Mg8Hg3ZrS12 (P1), (001) surface plane; r2SCAN; E_surf 0.38 J/m2
Cd2SnS4 (I-42m), (211) surface plane; r2SCAN; E_surf 0.44 J/m2
Fe4CoAl2 (R-3m), (01-18) surface plane; r2SCAN; E_surf 2.22 J/m2
ZnSn2As3 (Cc), (021) surface; r2SCAN; E_surf 0.28 J/m2
Pd2BiSb (P-6m2), (11-22) surface plane; r²SCAN+rVV10; E_surf 0.96 J/m2
MnFeSi2 (P21), (011) surface plane; r2SCAN; E_surf 1.83 J/m2
MgCd2O3 (Cmc21), (100) surface plane; r2SCAN; E_surf 1.03 J/m2
Pd2AuHg (Fm-3m), (111) surface plane; r2SCAN; E_surf 1.25 J/m2
Cd5OS4 (I-4m2), (101) surface; r²SCAN+rVV10; E_surf 0.69 J/m2
CuMgInTe3 (I-42d), (105) surface; r2SCAN; E_surf 0.39 J/m2
Fe4Al3Si (P4/mmm), (104) surface plane; r2SCAN; E_surf 1.66 J/m2
ErFeIr (Imma), (101) surface plane; r2SCAN; E_surf 1.96 J/m2
Lu2In (P63/mmc), (21-30) surface plane; r²SCAN+rVV10; E_surf 1.30 J/m2
Sc3Fe7B2 (R-3m), (01-18) surface plane; r2SCAN; E_surf 2.35 J/m2
ScCuGe (P-62m), (11-21) surface plane; r2SCAN; E_surf 1.48 J/m2
K2Ga4O7 (P-31m), (0001) surface plane; r²SCAN+rVV10; E_surf 1.20 J/m2
Yb3PbO (Pm-3m), (110) surface plane; r2SCAN; E_surf 1.15 J/m2
NbTe5 (Cmcm), (041) surface plane; r2SCAN; E_surf 0.09 J/m2
NiBeP (F-43m), (100) surface plane, spin polarization neglected; r2SCAN; E_surf 1.32 J/m2
Bi24V2O41 (P222), (001) surface plane; r2SCAN; E_surf 0.60 J/m2
Ba4HgSn11O16 (Pm), (10-1) surface plane; r2SCAN; E_surf 0.36 J/m2
Ga2BiP (I-42d), (102) surface plane; r²SCAN+rVV10; E_surf 0.70 J/m2
AgTaO3 (R-3c), (10-11) surface; r2SCAN; E_surf 1.00 J/m2
Cs2TiS3 (Cmcm), (201) surface plane; r²SCAN+rVV10; E_surf 0.30 J/m2